Calculated properties

At the r²SCAN+D4 level, I-Cu2MoS4 shows a net magnetic moment of 0.00 μB per atom.

According to HSE06, as a correction to r²SCAN, a (001)-oriented surface of CaFe2O4-type In2O4Sr has an electron affinity by HSE06 of 3.14 eV and an ionisation energy by HSE06 at the most stable face of 6.65 eV.

At the r²SCAN level, LiN8Ti7 (Pmmm, #47) shows a net magnetic moment of 0.00 μB per atom.

At the the study of a defect (r²SCAN, against HSE06's band edges) level, a Zn-on-Si substitution in monoclinic Cu2S3Si shows a defect's formation energy in mid-gap, under the growth that favours it of 0.83 eV.

According to r²SCAN+U, MnO7Sr3Ti (Cmcm, #63) has a density of 5.30 g/cm³ and an energy above competing phases of -7 meV/atom.

According to r²SCAN, Hf2N (P-3m1, #164) has a formation energy of -1.36 eV per atom.

According to r²SCAN, the (001) surface of HfZrC2 (P4/mmm) has a surface energy of 1.79 J/m².

According to r²SCANh, Ag24SbO4(PO4)7 (I23) has a computed band gap of 1.26 eV.